r2SCAN+rVV10 run on monoclinic K3GaTe3 [P2_1/c], (010) surface plane, KTe termination above KTe and K, from the bulk band edges finished: EA = 2.72 eV
r²SCAN run on monoclinic CuMg2O3 [C2/m], (001) surface plane, Mg termination above O, from the bulk band edges finished: EA = 2.79 eV
HSE06 run on matsubaraite (Sr4Ti5Si4O22) [C2/m], (001) surface plane, 2 O termination above Ti4O4, from the bulk band edges finished: EA = 5.71 eV
r²SCAN run on cubic barium stannate, (210) surface plane, half a plane of BaO termination above SnO2, from the bulk band edges finished: EA = 3.61 eV; vs observed: BaSnO3 (Pm-3m): electron affinity = 3.91 eV
HSE06 run on rhombohedral Ba3Al3P5 [R-3c], (10-11) surface plane, Al termination above Al and P, from the bulk band edges finished: EA = 2.89 eV
r²SCAN run on monoclinic KBe2B3O7 [C2/c], (001) surface plane, O termination above Be, from the bulk band edges finished: EA = 0.92 eV
HSE06 run on orthorhombic GaAlO3 [Pna2_1], (100) surface plane, 2 O (out of Ga2Al2O3) termination above Ga2Al2O (out of Ga2Al2O3) and 6 O, from the bulk band edges finished: EA = 2.98 eV
r²SCAN run on pyrite FeS2 [Pa-3], (100) surface, ending in S over Fe, from the bulk band edges finished: EA = 4.45 eV